Calculated properties

Compound; Case; Method; Remark; Valence band maximum below the vacuum level [eV]
PtAsF; atomically thin sheet, uniaxial strain of +3% in the sheet plane, transverse to the shortest primitive vector; GGA-PBE; doubtful; 5.99